First-principles data

When Cs6AgAuSe2 in P-6m2 is calculated with HSE, the volume is 61.1 Å³ per atom.